HISS run on Si dangling bond back-bonded to three Si atoms near the HfSiO4/Si(001) interface, 0.6 Å into the Si from interface 1, the upper (001) face of Si against HfSiO4, total charge 0, reaction: Si• + HF → Si-F + H (remark: one path at one site in one model; not checked against measurements) finished: reaction energy from separated reactants to separated products = 0.36 eV